AlMe2(OiPr) adsorbed on bare AlN(10-10), coverage 0.59 per nm², intact
functional: HSE06-D3//r²SCAN+rVV10
remark: not checked against measurements; counts from the monomer, though the vapour can be largely dimers; at best metastable, as a reacted form is lower in r2SCAN+rVV10
ΔE_ads (negative means binding): -4.35 eV

SiHI3/TaSi2(10-12) (Si-terminated)
functional: RPBE//rev-vdW-DF2
remark: the same calculation in rev-vdW-DF2 missed its lab check
binding energy to the surface (negative if bound): 0.35 eV
energy of formation from HI(g), SiH4(g) and H2(g): -1.46 eV

HCl adsorbed on hydroxylated MgO(111), with 13.1 bridging OH per nm², coverage 1.09 per nm², intact
functional: rev-vdW-DF2//r²SCAN+rVV10
remark: not checked against measurements; at best metastable, as a reacted form is lower in r2SCAN+rVV10
ΔE_ads (negative means binding): -0.13 eV

Si2H6 adsorbed at the (011) face of IrSi with Si termination (axis convention b < a < c)
functional: RPBE//rev-vdW-DF2
remark: the same calculation in rev-vdW-DF2 missed its lab check; some starts fell apart, so it may be short-lived
binding energy to the surface (negative if bound): 0.30 eV
E_form using SiH4 gas and H2 gas as references: 0.42 eV